First-principles data

compound	symmetry	case	theory	calculated band gap with spin-orbit coupling, negative for an overlap [eV]
hexagonal NaNbTe2	P-6m2	temperature: 300, doping: 20	r²SCAN's bands with HSE06's correction to the gap (with spin-orbit coupling)	0.60
cubic ordered Ta0.25Nb0.75FeRuAl	P-43m	temperature: 300, doping: 20	DFT-r2SCAN	0.16
hexagonal Ag2P5Rb13	P63/mmc	temperature: 300, doping: 20	r²SCAN's bands with HSE06's correction to the gap (with spin-orbit coupling)	0.75